DFT results

Task: estimate the optB86b-vdW result for a 5-layer stack of WSe2 in AbA BcB CbC BcB CbC stacking (sites lettered from the bottom, anions in capitals) (remark: not checked against measurements; sensitive to the choice of valence shells).
Answer: areal binding energy per interlayer interface 25.28 meV Å⁻²

Task: estimate the optB86b-vdW result for the AbA-BaB-AbA polytype of 3-layer WS2 (sites lettered from the bottom, anions in capitals) (remark: not checked against measurements; this method probably binds layers somewhat too strongly).
Answer: areal binding energy per interlayer interface 25.30 meV Å⁻²

Task: estimate the optB86b-vdW result for a 4-layer stack of MoSi2N4 in AbBcBbA BcCaCcB CaAbAaC BcCaCcB stacking (sites lettered from the bottom, anions in capitals) (remark: not checked against measurements; this method probably binds layers somewhat too strongly).
Answer: areal binding energy per interlayer interface 26.88 meV Å⁻²

Task: estimate the LDA result for two parallel WSi2N4 layers sliding from AbBcBbA BcCaCcB to AbBcBbA CaAbAaC registry (at -2% biaxial strain, sites lettered from the bottom, anions in capitals) (remark: not checked against measurements; the LDA lacks long-range dispersion).
Answer: interlayer binding energy 9.14 meV Å⁻²